Sn-site Ga in InSnSb (space group No. 156) (Ga doping level: 25%) was studied in LAK, where its electronic density of states near the Fermi level (within about 0.4 eV) equals 0.344 states/eV per atom.

Ba-site Ca in Ba2Mg17 (space group No. 166) (on 1 of 4 sublattice sites) was studied in r²SCAN-L, where its electronic density of states near the Fermi level (within about 0.4 eV) equals 0.508 states/eV per atom.

Within TASK, Ru-site Cr in CsCl-type RuSi (on 1 of 16 sublattice sites) (remark: doubtful) is found to have an electronic density of states near the Fermi level (within about 0.4 eV) of 0.167 states/eV per atom.

A neutral Bi-on-Pt antisite (next to 4 Bi and 8 Pt) in MgPt6Bi (space group P4/mmm) (32-atom cell) was studied in DFT-PBEsol, where its electronic density of states near the Fermi level (within about 0.4 eV) equals 0.596 states/eV per atom.

Sc-site Ga in rock-salt ScS (space group No. 225) (on 1 of 16 sublattice sites) was studied in r²SCAN+SOC, where its electronic density of states near the Fermi level (within about 0.4 eV) equals 0.481 states/eV per atom.

Within hybrid DFT (HSE06), LaScRhSi2 (space group I-4m2) is found to have an electronic density of states near the Fermi level (within about 0.4 eV) of 0.336 states/eV per atom.

Within BEEF-vdW, RhAg2Zn3 (space group No. 123) is found to have an electronic density of states near the Fermi level (within about 0.4 eV) of 0.286 states/eV per atom.

A neutral N interstitial in Ni4CuIn (space group F-43m) (24-atom cell) was studied in hybrid DFT (HSE06) (remark: not the ground state; doubtful), where its electronic density of states near the Fermi level (within about 0.4 eV) equals 0.557 states/eV per atom.

Within r²SCAN+SOC, a neutral H interstitial in rock-salt LaSb (space group Fm-3m) (32-atom cell) is found to have an electronic density of states near the Fermi level (within about 0.4 eV) of 0.250 states/eV per atom.

Within BEEF-vdW, Ga-site Al (next to 4 Ga and 8 Ni) in delta-Ni5Ga3 (on 1 of 12 sublattice sites) is found to have an electronic density of states near the Fermi level (within about 0.4 eV) of 0.463 states/eV per atom.

Within optB88-vdW, a neutral Zr antisite on the Ta site in Zr2TaRh (space group No. 123) (simulation box of 32 atoms) is found to have an electronic density of states near the Fermi level (within about 0.4 eV) of 0.924 states/eV per atom.

B substituting for C in Ti3C2Si (space group P63/mmc) (1 in 16) was studied in hybrid DFT (HSE06), where its electronic density of states near the Fermi level (within about 0.4 eV) equals 0.243 states/eV per atom.

Within rev-vdW-DF2, Si-site As (site 2 of 3) in La2Pt3NiSi4 (space group No. 21) (on 1 of 12 sublattice sites) is found to have an electronic density of states near the Fermi level (within about 0.4 eV) of 0.530 states/eV per atom.

K3TiTa2O9 (space group No. 164) was studied in DFT (r2SCAN), where its electronic density of states near the Fermi level (within about 0.4 eV) equals 0.373 states/eV per atom.

Within DFT (r2SCAN), Au3Sb2 (space group P21/c) is found to have an electronic density of states near the Fermi level (within about 0.4 eV) of 0.338 states/eV per atom.

A neutral Hf antisite on the Nb site (next to 4 C and 2 N) in Hf4Nb2C3N3 (space group No. 10) (simulation box of 24 atoms) was studied in DFT (r2SCAN), where its electronic density of states near the Fermi level (within about 0.4 eV) equals 0.276 states/eV per atom.

A neutral Ge-site vacancy in ZrCuGaGe (space group No. 129) (simulation box of 32 atoms) was studied in DFT-PBEsol, where its electronic density of states near the Fermi level (within about 0.4 eV) equals 0.525 states/eV per atom.

The neutral Zr self-interstitial in Zr3SnTe8 (space group No. 186) (simulation box of 24 atoms) was studied in HSEsol, where its electronic density of states near the Fermi level (within about 0.4 eV) equals 0.274 states/eV per atom.

Within DFT-PBEsol, a neutral N-site vacancy (next to 6 W) in NbW4CrN6 (space group No. 187) (simulation box of 48 atoms) (remark: not the ground state; doubtful: the cells may be in different spin or electronic states, so their differences needn't come from the stated change) is found to have an electronic density of states near the Fermi level (within about 0.4 eV) of 0.497 states/eV per atom, a spin polarization near EF of 10.12 %, a net magnetic moment of the simulation cell (spin only) of 2.983 Bohr magnetons and a highest spin magnetic moment among all atomic sites of 1.671 Bohr magnetons.

Ca2Ir2GeSi (space group No. 99) was studied in r²SCAN+SOC, where its electronic density of states near the Fermi level (within about 0.4 eV) equals 0.457 states/eV per atom.

zircon-type LuCrO4 was studied in OFR2, where its electronic density of states near the Fermi level (within about 0.4 eV) equals 0.375 states/eV per atom, its spin polarization near EF equals 98.42 % and its highest spin magnetic moment among all atomic sites equals 0.922 Bohr magnetons.

Within DFT (r2SCAN), Ti3CrPt12 (space group No. 123) is found to have an electronic density of states near the Fermi level (within about 0.4 eV) of 0.561 states/eV per atom, a spin polarization near EF of 29.38 % and a highest spin magnetic moment among all atomic sites of 3.520 Bohr magnetons.

Ta2Pd18InGa3 (space group No. 139) was studied in HSE03, where its electronic density of states near the Fermi level (within about 0.4 eV) equals 0.280 states/eV per atom.

Within DFT-PBEsol, a neutral Si-site vacancy (site 3 of 8) in Sn3Si8C3 (space group No. 8) (simulation box of 42 atoms) is found to have an electronic density of states near the Fermi level (within about 0.4 eV) of 0.230 states/eV per atom.

A neutral B-site vacancy in LaRuCoB2 (space group No. 119) (simulation box of 25 atoms) was studied in DFT-PBEsol, where its electronic density of states near the Fermi level (within about 0.4 eV) equals 0.629 states/eV per atom.

Within hybrid DFT (HSE06), In-site Sn (6-fold site) in InSe (space group No. 59) (on 1 of 12 sublattice sites) is found to have an electronic density of states near the Fermi level (within about 0.4 eV) of 0.142 states/eV per atom.

Within DFT-PBEsol, Au-site In in BaAuGe (space group No. 194) (on 1 of 8 sublattice sites) is found to have an electronic density of states near the Fermi level (within about 0.4 eV) of 0.662 states/eV per atom.

Within r²SCAN+D3(BJ)-ATM, O-site N (4-fold site) in BaCaCuBiO5 (space group No. 99) (on 1 of 20 sublattice sites) is found to have an electronic density of states near the Fermi level (within about 0.4 eV) of 0.152 states/eV per atom and a spin polarization near EF of -12.73 %.

Within DFT-PBEsol, vanadium-site Ti (site 1 of 5) in V11Ru (space group No. 12) (on 1 of 22 sublattice sites) is found to have an electronic density of states near the Fermi level (within about 0.4 eV) of 1.355 states/eV per atom.

A neutral Sr-site vacancy (16-fold site) in Sr5Al6 (space group No. 187) (simulation box of 33 atoms) was studied in DFT (r2SCAN), where its electronic density of states near the Fermi level (within about 0.4 eV) equals 0.610 states/eV per atom.

Within rMS-RPBEl, a neutral Co vacancy in FeCoP4 (space group P2/m) (24-atom cell) is found to have an electronic density of states near the Fermi level (within about 0.4 eV) of 0.315 states/eV per atom, a spin polarization near EF of -4.81 %, a net magnetic moment of the simulation cell (spin only) of 0.838 Bohr magnetons and a highest spin magnetic moment among all atomic sites of 0.372 Bohr magnetons.

Ga-site In (6-fold site) in BaIr2Ga3 (space group No. 63) (on 1 of 12 sublattice sites) was studied in LAK, where its electronic density of states near the Fermi level (within about 0.4 eV) equals 0.401 states/eV per atom.